Task: estimate the DFT-PBE result for a gallium atom occupying a nickel lattice site in orthorhombic PtNiAl₂ (No. 31) (25% Ga).
Answer: mean density of states in a window of roughly ±0.4 eV centred on EF 0.333 states/eV per atom

Task: estimate the r²SCAN+rVV10 result for neutral interstitial hydrogen in monoclinic TiNbAl₆ (No. 12) (24-atom cell).
Answer: mean density of states in a window of roughly ±0.4 eV centred on EF 0.242 states/eV per atom